r²SCAN+D3(BJ)-ATM predicts that hexagonal Pd2Ge (+3.6% shear deformation between [0001] and [11-20]) has a density of states within about 0.2 eV of the Fermi level of 0.235 states/eV per atom, an energy relative to the unstrained cell of 5.190 meV/atom and a shear stress of 3.083 GPa.